Simulation summary

Within PW6B95-D3(BJ)//ωB97X-D3(BJ), the gas-phase protolysis MoOCl3 + HCOOH → MoO(HCOO)Cl2 + HCl (remark: the same calculation in ωB97M-V missed its lab check on activation energies) is found to have an activation enthalpy at 298 K relative to the separated reactants on the doublet surface of -5.0 kJ/mol.